Computed values

| Formula | Symmetry | System | Method | Remark | Result | observed |
|---|---|---|---|---|---|---|
| hexagonal ZrPo(10$\bar{1}$0) surface | P6$_{3}$/mmc, No. 194 | t$_{film}$ = 16.3 Å | r²SCAN+SOC | doubtful: it includes the strain energy of another functional's geometry | surface formation energy 0.55 J/m^2 | - |
| monoclinic CoMo$_{6}$Ti | C2/m, No. 12 | neutral Mo-site vacancy (next to 2 Co, 10 Mo and 2 Ti), supercell size: 24 atoms | r²SCAN+rVV10 | - | N(E) within ~0.4 eV of E$_{F}$ 0.802 states/eV per atom; DOS spin polarization near E$_{F}$ 7.10 %; total magnetization of the cell 6.044 Bohr magnetons; highest spin magnetic moment among all atomic sites 1.846 Bohr magnetons | - |
| tetragonal Au$_{4}$Ta | I4/mmm, No. 139 | - | DFT-PBEsol | doubtful: it relaxed to a cell whose proportions differ from the given one's by over 8% | N(E) within ~0.4 eV of E$_{F}$ 0.448 states/eV per atom; polycrystalline shear modulus in the Voigt-Reuss-Hill approximation 45.13 GPa; E$_{VRH}$ 125.3 GPa; Voigt-Reuss-Hill Poisson ratio ν$_{VRH}$ 0.388; longitudinal acoustic velocity (polycrystalline average) 3.610 km s⁻¹; transverse wave speed c$_{T}$ in a polycrystalline solid 1.545 km s⁻¹ | - |
| alpha-CdP$_{2}$ | - | Ti incorporated on the Cd sublattice, 1-in-8 replacement | DFT-HSE06 | - | lattice constant a 9.923 angstrom; length of lattice vector b 5.438 angstrom; cell parameter along the c axis 5.204 angstrom; average distance from the dopant site to its 4 nearest neighbors 2.561 angstrom; lattice volume change on a per-atom basis -0.283 % | - |
| orthorhombic Sc$_{7}$As$_{2}$Te$_{2}$ | Imm2, No. 44 | neutral Te self-interstitial, supercell size: 33 atoms | DFT-PBEsol | doubtful: the average over energy may be far from the value at the Fermi level itself, and can even change the other way | N(E) within ~0.4 eV of E$_{F}$ 0.912 states/eV per atom | - |
| tetragonal Al$_{8}$NP$_{7}$ | P$\bar{4}$m2, No. 115 | neutral N-site vacancy, supercell size: 64 atoms | DFT-PBEsol | doubtful | total magnetization of the cell 0.490 Bohr magnetons; highest spin magnetic moment among all atomic sites 0.017 Bohr magnetons | - |
| tetragonal Al$_{5}$Mn$_{2}$Sc(100) surface | I4/mmm, No. 139 | t$_{film}$ = 3.9 Å | DFT-r2SCAN | - | work function φ 4.13 eV | - |
| hexagonal TlYSeTe(11$\bar{2}$0) surface | P$\bar{6}$m2, No. 187 | t$_{film}$ = 10.5 Å | DFT-HSE06 | - | nearest-neighbor distance averaged over all atoms 2.943 angstrom; z$_{max}$ − z$_{min}$ of the slab's atomic positions 9.845 angstrom; minimum interatomic distance 2.709 angstrom | - |
| monoclinic Ga$_{8}$Sr$_{3}$ | C2/m, No. 12 | Cd incorporated on the Ga sublattice (site 2 of 4), 1-in-24 replacement | PET-MAD-S 1.6 (machine-learned potential) | - | substitution energy 0.62 eV | - |
| tetragonal Al$_{3}$Ti | I4/mmm, No. 139 | - | LDA (VWN) | - | N(E) within ~0.4 eV of E$_{F}$ 0.390 states/eV per atom | - |
| monoclinic NbTaAl$_{2}$O$_{8}$ | Cm, No. 8 | N incorporated on the O sublattice (site 8 of 8), x_N = 4.17% | DFT-HSE06 | - | lattice constant a 12.08 angstrom; length of lattice vector b 3.783 angstrom; cell parameter along the c axis 6.479 angstrom; average distance from the dopant site to its 4 nearest neighbors 2.062 angstrom; lattice volume change on a per-atom basis 0.493 % | - |
| orthorhombic GaAg$_{14}$Ge | Amm2, No. 38 | neutral Ag-site vacancy (site 7 of 7), 32-atom cell, μ$_{i}$ = μ$_{i}$(pure element) | DFT-PBEsol | - | defect formation energy 0.86 eV | - |
| Ru5Co2 | R-3m | - | DFT-PBEsol | - | N(E) within ~0.4 eV of E$_{F}$ 1.191 states/eV per atom; DOS spin polarization near E$_{F}$ -16.17 %; highest spin magnetic moment among all atomic sites 1.593 Bohr magnetons | - |
| Ir2MnTe6 | - | (010) film, about 8 Å thick (on the ordered crystal's own axes), with Rh for the outermost Ir | DFT-r2SCAN | - | magnetic moment per atom 0.33 μ_B/atom | - |
| hexagonal AgAu$_{3}$(0001) surface | P6$_{3}$/mmc, No. 194 | t$_{film}$ = 7.2 Å | DFT-PBEsol | - | surface formation energy 0.95 J/m^2 | - |
| monoclinic Tl$_{3}$SeF(010) surface | P2$_{1}$/m, No. 11 | t$_{film}$ = 8.4 Å | DFT (LDA) | - | E$_{vac}$ − E$_{VBM}$ 4.62 eV | - |
| Ga5Al3PAs7 | P1 | Se substituting for As (site 6 of 7), 1 in 14 | DFT-HSE06 | doubtful: it includes the strain energy of another functional's geometry | substitution energy 0.83 eV | - |
| rhombohedral AlMo$_{2}$C | R3m, No. 160 | Nb incorporated on the Mo sublattice (site 2 of 2), 1-in-14 replacement | DFT-r2SCAN | - | N(E) within ~0.4 eV of E$_{F}$ 0.544 states/eV per atom | - |
| rhombohedral Mo$_{2}$Ti$_{3}$(0001) surface | R$\bar{3}$m, No. 166 | t$_{film}$ = 13.7 Å | r²SCAN+SOC | - | work function φ 3.67 eV | - |
| monoclinic Al$_{2}$Pt$_{8}$Rh(001) surface | C2/m, No. 12 | t$_{film}$ = 11.8 Å | r²SCAN+SOC | doubtful: it includes the strain energy of another functional's geometry | surface formation energy 1.90 J/m^2 | - |
| triclinic TaLa$_{3}$O$_{7}$ | P$\bar{1}$, No. 2 | - | r²SCAN0 | - | theoretical largest energy gap near the Fermi level 6.341 eV; theoretical occupied-unoccupied gap 6.341 eV | TaLa3O7 (orthorhombic weberite, Cmcm): band gap 4.6 eV |
| triclinic PdSe$_{6}$I$_{2}$ | P$\bar{1}$, No. 2 | sheet, 1-layer-thick film | rVV10 | doubtful: it relaxed to a cell whose proportions differ from the given one's by over 8% | cleavage energy E$_{cl}$ 0.46 J/m^2 | - |
| Na2AgAuPb2Se4 | P-1 | - | DFT-PBEsol | - | theoretical band gap 0.61 eV | - |
| orthorhombic InYN$_{2}$ | Pmmm, No. 47 | - | DFT-r2SCAN | doubtful | hole effective mass (harmonic mean over directions) 0.477 m_0 | - |
| tetragonal BiGaPt$_{2}$Hf$_{2}$ | I$\bar{4}$2d, No. 122 | - | MS1 | - | hole effective mass (harmonic mean over directions) 0.340 m_0 | - |
| CoNiB2 | Amm2 | - | optPBE-vdW | - | N(E) within ~0.4 eV of E$_{F}$ 0.499 states/eV per atom; formation energy referenced to the Cmcm phases of CoB and NiB 4.484 meV/atom | - |
| hexagonal ZrHfB$_{4}$(11$\bar{2}$0) surface | P6/mmm, No. 191 | t$_{film}$ = 7.9 Å | DFT-r2SCAN | - | work function φ 4.15 eV | - |
| MgBeSi2As4 | I-4 | neutral Si vacancy (site 2 of 2), 64-atom cell | optB88-vdW | - | total magnetization of the cell 0.001 Bohr magnetons; highest spin magnetic moment among all atomic sites 0.000 Bohr magnetons | - |
| TaSn3S4Se4 | P2/m | neutral S vacancy (next to 3 Sn), 24-atom cell, from the pure elements | DFT (LDA) | doubtful: it includes the strain energy of another functional's geometry | defect formation energy 1.89 eV | - |
| tetragonal ZnMg$_{5}$O$_{6}$ | P$\bar{4}$m2, No. 115 | - | DFT-PBEsol | - | theoretical largest energy gap near the Fermi level 2.345 eV; theoretical occupied-unoccupied gap 2.345 eV | - |
| rhombohedral ZrHfAsP | R3m, No. 160 | - | r²SCAN+rVV10 | doubtful: it includes the strain energy of another functional's geometry | formation energy from the elements -1.41 eV per atom | - |
| hexagonal In$_{5}$Sr(10$\bar{1}$0) surface | P6/mmm, No. 191 | t$_{film}$ = 4.5 Å | DFT-HSE06 | doubtful: it includes the strain energy of another functional's geometry | surface formation energy 0.56 J/m^2 | - |